Formula, Case, Method, Theoretical direct gap Eg^dir [eV]
epsilon-TeI4, on the r2SCAN+rVV10 structure, HISS, 2.46